Computed values

Calculations on a substitutional Hf impurity at the Ti site in Ti3Ni2Au3 in P-62m, no. 189 (1 out of 9) with GGA-PBEsol yield a ΔE_sub of -0.30 eV.

Calculations on a neutral Pt vacancy (site 1 of 3) in Mg4YPt5 in P4/mmm (40-atom cell, from the pure elements) with PET-OMAD-S (machine-learned potential) yield a ΔE_f of 1.66 eV.

Calculations on neutral C at an interstitial site in ZrPd2P2 in P-3m1, no. 164 (30-atom supercell, referenced to the pure elements) with GGA-PBEsol yield a ΔE_f of 2.80 eV.

Calculations on a substitutional S impurity at the O site (site 4 of 4) in BaH2O7Br2 in C2/c, no. 15 (1 out of 14) with MACE-MPA-0 (machine-learned potential) yield a ΔE_sub of 2.33 eV.

Calculations on a (001) slab of YScN2 in I41/amd, no. 141 (slab thickness = 13.9 Å) with rev-vdW-DF2 (remark: doubtful: it includes the strain energy of another functional's geometry) yield a surface energy γ of 1.29 J/m2.

Calculations on Sr3Au6Zn3Al2Ga in F222, no. 22 with GGA-PBEsol yield a calculated bandgap energy of 0.00 eV.

Measurements on S (orthorhombic, Fddd) find a bulk modulus of 7.7 GPa. Calculations on S in C2/c, no. 15 with rev-vdW-DF2 yield a B_0 of 14 GPa.

Calculations on a (11-20) slab of SrLaCu2Sb2 in P-3m1, no. 164 (slab thickness = 8.8 Å) with DFT-LDA yield a work function Φ of 3.53 eV.